Within DFT (r2SCAN), Fe6AlB6 [Cmmm] is found to have a maximum atomic magnetic moment μ$_{max}$ of 2.02 μB, a volume magnetization μ$_{0M}$ of 1.14 T, a magnitude of the spin polarisation of the Fermi-level density of states of 36 % and an energy change from FM to the most stable non-FM ordering of 16 meV per magnetic atom. Li2Mg2SbAs [I-42d] was studied in HSE06 with spin-orbit coupling, where its difference between the direct and fundamental band gaps (HSE06+SOC) equals 0.00 eV and its HSE06 energy gap without minus with spin-orbit interaction equals 0.15 eV. A (2$\bar{1}$$\bar{1}$3)-oriented surface of Ta$_{9}$Nb$_{7}$C$_{12}$N$_{6}$ [P$\bar{3}$1m] was studied in DFT (r2SCAN), where its specific surface energy equals 1.61 J/m^2. A neutral missing tellurium atom (VTe) in Rb$_{5}$LaBi$_{4}$Te$_{10}$ [C2/m] (Te-rich) was studied in r2SCAN+rVV10, where its defect formation enthalpy ΔH$_{f}$ equals 2.38 eV. Within DFT (r2SCAN), Th$_{3}$Mn [Cmcm] is found to have a bulk modulus of 55 GPa. Nb4Sb3Se4S4 [P-1] was studied in r2SCAN+rVV10, where its formation energy equals -0.87 eV per atom. CdZn$_{2}$O$_{3}$ [Cmc2$_{1}$] was studied in hybrid DFT (HSE06), where its calculated smallest valence-to-conduction band separation at the same k-point equals 1.87 eV, its calculated band gap with SOC equals 1.86 eV, its volumetric mass density equals 6.10 g cm⁻³ and its energy above the convex hull of competing phases equals 8 meV/atom. BaSrPtGaO$_{2}$ [P4/nmm] was studied in DFT (r2SCAN), where its bulk modulus equals 89 GPa.